Task: estimate the r²SCAN result for the point defect Ta_i in monoclinic HfO2 in P2_1/c (net magnetization 0 μB (q = +3), 1 μB (q = +2)) (remark: the spin is unsure; a lower electronic state was found; such barriers missed their lab check, and real ones can be far lower).
Answer: Marcus capture barrier (electron capture at charge +3) 0.35 eV

Q: What does DD-r2SCAN give for the point defect N_i in GaN (net magnetization 1 μB (q = +2), 2 μB (q = +1)) (remark: such barriers missed their lab check, and real ones can be far lower)?
A: The Marcus capture barrier (electron capture at charge +2) is 1.29 eV, the classical capture barrier from the configuration-coordinate curves (hole capture at charge +1) is 0.07 eV and the Marcus capture barrier (hole capture at charge +1) is 0.08 eV.

Task: estimate the DD-r2SCAN result for the Al_Si-Au_Si complex in Si (net magnetization 1 μB (q = +1), 2 μB (q = 0)) (remark: the spin is unsure; such barriers missed their lab check, and real ones can be far lower).
Answer: Marcus capture barrier (hole capture at charge 0) 0.03 eV

Task: estimate the DD-r2SCAN result for Si on N's site next to a vacancy of N in beta-Si3N4 in P63/m (on the N site with 3 Si neighbours at a mean 1.74 Å and the N site with 3 Si neighbours at a mean 1.74 Å, net spin 0 μB at charge 0 and 1 μB at charge -1, in a metastable form at charge 0) (remark: one charge is never the lowest (negative U); such barriers missed their lab check, and real ones can be far lower).
Answer: Marcus capture barrier (hole capture at charge -1) 2.25 eV

Task: estimate the DD-r2SCAN result for the point defect V_Si in alpha-quartz SiO2 (spin-polarized, total moment 0 μB at charge state 0 and 1 μB at charge state -1, not the lowest-energy structure but a metastable one at charge state 0) (remark: may be a broken-symmetry spin state; one charge is never the lowest (negative U); one vibration describes it poorly; the carrier changes its orbital on the way; such barriers missed their lab check, and real ones can be far lower).
Answer: Marcus capture barrier (hole capture at charge -1) 1.02 eV

Q: What does DD-r2SCAN give for the V_C-V_C complex in 4H-SiC (C(h) and C(k) sites, total magnetization 1 μ_B (q = +3) and 0 μ_B (q = +2)) (remark: the pair isn't bound at some charges; other motions may carry the capture; one vibration describes it poorly; such barriers missed their lab check, and real ones can be far lower)?
A: The Marcus capture barrier (electron capture at charge +3) is 1.91 eV.